Calculated properties

We ran PBEsol on a (010)-oriented surface of dicopper tin trisulfide (space group Cc) (5.7 Å slab) (remark: doubtful) and found that its E_vac − EF is 4.95 eV.

When the (010) surface of CuGaSeTe (space group Cc) (8.2 Å film) is calculated with PET-OMAD-S (machine-learned potential), the specific surface energy is 0.35 J/m2.

We ran PBEsol on Nb incorporated on the Mo sublattice (Nb_{Mo}) (next to 6 Si and 6 Ti) in Mo4Si8Ti3Zr (space group C2) (on 1 of 8 sublattice sites) and found that its a-axis lattice constant is 5.906 Å, its unit cell dimension b is 10.29 Å, its c lattice constant is 8.459 Å, its average distance from the dopant site to its 12 nearest neighbors is 2.803 Å and its relative change in mean atomic volume is 0.670 %.

We ran PET-OMAD-S (machine-learned potential) on a (110)-oriented surface of HgSr (space group Pm-3m) (8.5 Å slab) and found that its specific surface energy is 0.45 J/m2.

We ran PBE on Zr substituting for In in CuInSSe (space group P3m1) (1 in 9) and found that its a-axis lattice constant is 4.086 Å, its c lattice constant is 6.595 Å, its average distance from the dopant site to its 4 nearest neighbors is 2.496 Å and its relative change in mean atomic volume is 0.839 %.

We ran PBEsol on CdZnS2 (space group P3m1) and found that its calculated electronic band gap is 1.30 eV.

When a (001)-oriented surface of InN2Sc (space group I41/amd) (4.5 Å slab) is calculated with WC (remark: doubtful: it includes the strain energy of another functional's geometry), the specific surface energy is 1.06 J/m2.

When BiBr9Cs3Sb (space group P3m1) is calculated with HSE06@PBE, the calculated maximum bandgap in the neighbourhood of the Fermi energy is 2.963 eV and the calculated E_gap (HOMO-LUMO) is 2.963 eV.

When Au substituting for Co (4-fold site) in Ti4Co7Ge6 (space group Im-3m) (14.3% Au) is calculated with PBE, the DOS near EF (about ±0.4 eV) is 0.772 states/eV per atom, the spin polarization near the Fermi level is 20.70 %, the total magnetization of the cell is 2.632 Bohr magnetons and the maximum site-projected spin moment is 0.629 Bohr magnetons.

When a (010)-oriented surface of Ge2SeTe (space group Cm) (8.1 Å slab) is calculated with LDA (remark: doubtful: it includes the strain energy of another functional's geometry), the specific surface energy is 0.46 J/m2.

We ran HSE06@PBE on a sheet of r-BN (space group R3m) (4 layers) (remark: doubtful) and found that its ionisation energy is 6.29 eV.

We ran rev-vdW-DF2 on As substituting for Sn in CdB4Sn (space group Pmmm) (12.5% As) and found that its DOS near EF (about ±0.4 eV) is 0.275 states/eV per atom.